Simulation summary

| crystal | symmetry | method | result |
|---|---|---|---|
| tetragonal Zr4VNi4P4 | I4/m, tetragonal | r²SCAN | n(P 3p) per atom summed over filled states 3.8; phosphorus 3p band centre (filled states only, Fermi level at zero) -4.77 eV |
| orthorhombic Ce2SiO4Te | Pbcm, orthorhombic | r²SCAN+U | n(Ce 5d) per atom summed over filled states 1.3; DOS-weighted average of E − E_VBM over occupied Ce 5d states -4.33 eV; n(Ce 4f) per atom summed over filled states 1.2; DOS-weighted average of E − E_VBM over occupied Ce 4f states -0.40 eV; n(Si 3p) per atom summed over filled states 0.9; DOS-weighted average of E − E_VBM over occupied Si 3p states -6.45 eV |